DFT results

r2SCAN meta-GGA gives interstitial nickel (Ni_i) diffusion in dimolybdenum nitride (Mo2N) (I41/amd) a net atomic charge of Ni from Bader analysis, lowest-energy state of -0.70 e, a μ(Ni) in the lowest-energy state of 0.0 Bohr magnetons, a defect-induced volume change upon relaxation, lowest-energy state of 12.8 Å3, a minimum Ni-Mo distance in the ground state of 2.24 angstrom and a minimum Ni-N distance in the ground state of 2.85 angstrom.
PBEsol on rescaled r²SCAN geometries (VASP) gives Tl_Ga at the (111) intrinsic stacking fault in gallium arsenide (GaAs) (F-43m) (q = 0) (remark: not checked against measurements) a ΔE_seg (site adjacent to the fault plane, nearest position, negative = segregation favored) of -0.029 eV.
r2SCAN meta-GGA gives a Ga atom (neighbours O at 1.83, 1.83, 1.87 and 1.88 Å; nearest metal Zn at 3.00 Å; 3.16 Å from the defect) at an O vacancy holding two H (charge +1; as two H on metals; the missing O was bonded to 1 In, 1 Ga and 2 Zn; nearest metals Ga at 1.7 Å, Zn at 1.9 Å, Zn at 2.3 Å, In at 2.8 Å and Zn at 3.5 Å) in a-In–Ga–Zn–O with cation ratio In:Ga:Zn = 1:3:2 (remark: a learned potential made the glass; this form is never the stable one in HSE06) a s-orbital spin population in the atom's PAW sphere of -0.001 electrons, a p contribution to the atom's net spin in its projector augmented-wave (PAW) sphere of -0.001 electrons and an atomic d spin population ρd within the PAW radius of 0.001 electrons.
ωB97X-D3(BJ) gives gaseous AsOCl3 (name: trichlorooxoarsenic) a zero-point energy of 0.213 eV, a lowest harmonic vibrational wavenumber of 153 cm⁻¹ and a harmonic wavenumber of the highest-frequency mode of 1054 cm⁻¹.
r²SCAN-D4//ωB97X-D3(BJ) gives gaseous TiFCl3 (name: trichlorofluorotitanium) a VIE of 11.38 eV.
HSE06 on r²SCAN geometries gives an O atom (neighbours Ga at 1.80 Å (which has 4 O), Ga at 1.94 Å (5 O), Zn at 1.99 Å (3 O); 3.05 Å from the defect) at interstitial H (charge -1; as H on metal; nearest metals Zn at 1.7 Å, Zn at 1.8 Å, Zn at 3.5 Å, Ga at 3.6 Å and In at 3.7 Å) in low-density amorphous InGaZnO4 (5.24 g/cm³) (remark: such values missed their lab check; a learned potential made the glass; usually not the lowest form at this charge; includes a lasting rearrangement of the glass; the sign means little, as η is near 1) a C_Q(¹⁷O) of 4.92 MHz and a ηQ of 0.91.
LAK on r²SCAN geometries predicts that an O atom (bonded to 1 Ga and 3 Zn; 3.06 Å from the defect) at interstitial H (charge -1; as H on metal; nearest metals Ga at 1.6 Å, Ga at 2.4 Å, Zn at 2.4 Å, Zn at 2.9 Å and In at 3.2 Å) in amorphous In-Ga-Zn oxide (In:Ga:Zn = 5:1:6) (remark: such values missed their lab check; a learned potential made the glass; usually not the lowest form at this charge) has a C_Q(¹⁷O) of -2.21 MHz.
r²SCAN+rVV10 gives 4H-SiC(0001), with one H on each top Si atom (lateral cell area of 0.98 nm²) (remark: on the hexagonally stacked one of this polytype's two terraces) a valence-band maximum (VBM) of the upper half-slab on the absolute vacuum scale of -6.39 eV and a local LUMO energy in the slab's upper half (vacuum level as zero) of -3.29 eV.